Task: estimate the r2SCAN+rVV10 result for K3La2PmTe6 (C2/m).
Answer: electron effective mass m* 0.55 m0

Task: estimate the r2SCAN meta-GGA result for KTlF4 (P31).
Answer: electron effective mass m* 0.59 m0

Q: What does r2SCAN+rVV10 give for trigonal TlSrYCl$_{6}$ (#163)?
A: The electron effective mass m* is 1.80 m0.

Task: estimate the r2SCAN+rVV10 result for monoclinic NaSbBr$_{4}$ (#15).
Answer: electron effective mass m* 1.30 m0

Q: What does r2SCAN+U give for monoclinic AgZnNi$_{2}$F$_{8}$ (#12)?
A: The electron effective mass m* is 3.00 m0.

Task: estimate the r2SCAN+rVV10 result for K3Pm2YSe6 (C2/m).
Answer: electron effective mass m* 0.53 m0

Task: estimate the r2SCAN+rVV10 result for monoclinic KTlIn$_{2}$Br$_{4}$ (#10).
Answer: electron effective mass m* 0.35 m0

Q: What does r2SCAN meta-GGA give for β-Ga$_{2}$O$_{3}$ (#12)?
A: The electron effective mass m* is 0.27 m0.
When it is measured, the electron mass is 0.28 m_e (β).

Q: What does r2SCAN meta-GGA give for monoclinic K$_{2}$Cu$_{5}$(OH)$_{4}$Cl$_{8}$·2H$_{2}$O (#7)?
A: The electron effective mass m* is 16.00 m0.

Task: estimate the r2SCAN+rVV10 result for orthorhombic NaYUS$_{4}$ (#74).
Answer: electron effective mass m* 4.80 m0

Task: estimate the r2SCAN meta-GGA result for HgBeSe2 (P-4m2).
Answer: electron effective mass m* 0.12 m0

Task: estimate the r2SCAN+rVV10 result for tetragonal K$_{4}$Os$_{2}$OCl$_{10}$ (#139).
Answer: electron effective mass m* 8.90 m0

Q: What does r2SCAN+rVV10 give for trigonal Cs$_{3}$Ag$_{2}$ScCl$_{8}$ (#164)?
A: The electron effective mass m* is 19.00 m0.

Task: estimate the r2SCAN meta-GGA result for monoclinic Ba$_{3}$Bi$_{2}$(PO$_{4}$)$_{4}$ (#15).
Answer: electron effective mass m* 7.10 m0

Q: What does r2SCAN+rVV10 give for monoclinic K$_{3}$Sm$_{2}$AcTe$_{6}$ (#12)?
A: The electron effective mass m* is 0.50 m0.

Task: estimate the r2SCAN+U result for monoclinic KLiMnO$_{2}$ (#12).
Answer: electron effective mass m* 0.51 m0

Task: estimate the r2SCAN meta-GGA result for Cd2PdO4 (Pbam).
Answer: electron effective mass m* 1.60 m0

Q: What does r2SCAN+U give for orthorhombic ZnScCrO$_{4}$ (#74)?
A: The electron effective mass m* is 1.20 m0.

Task: estimate the r2SCAN meta-GGA result for cubic K$_{2}$PdH$_{6}$ (#225).
Answer: electron effective mass m* 0.61 m0

Task: estimate the r2SCAN meta-GGA result for hexagonal NiAlAm$_{3}$S$_{7}$ (#173).
Answer: electron effective mass m* 17.00 m0

Task: estimate the r2SCAN+rVV10 result for monoclinic C$_{2}$H$_{2}$KN$_{9}$ (#14).
Answer: electron effective mass m* 33.00 m0

Q: What does r2SCAN meta-GGA give for tetragonal KSrAsO$_{4}$·8H$_{2}$O (#109)?
A: The electron effective mass m* is 0.55 m0.

Task: estimate the r2SCAN+rVV10 result for orthorhombic CH$_{4}$N$_{3}$Rb (#62).
Answer: electron effective mass m* 1.40 m0

Task: estimate the r2SCAN+rVV10 result for monoclinic Sr$_{3}$OSe$_{2}$ (#15).
Answer: electron effective mass m* 0.28 m0